First-principles data

PBE0-D3(BJ)//ωB97X-D3(BJ) predicts that gaseous InCl2(NiPr2) (name: dichloro(diisopropylamido)indium) (remark: not checked against measurements; the ion is at best metastable) has an adiabatic IP of 7.42 eV.

ωB97M-V//ωB97X-D3(BJ) gives gaseous CrO(NMe2)2 (name: bis(dimethylamido)oxochromium) (remark: not checked against measurements; spin-contaminated) an adiabatic IP of 7.08 eV.